Computed values

| formula | space group | theory | result |
|---|---|---|---|
| hexagonal zirconium zinc antimonide Zr5ZnSb3 | P6_3/mcm, no. 193 | r2SCAN+rVV10 | volume 20.8 Å³ per atom |
| RaPdI6 | R-3 | r2SCAN+rVV10 | ΔEf -0.82 eV atom⁻¹ |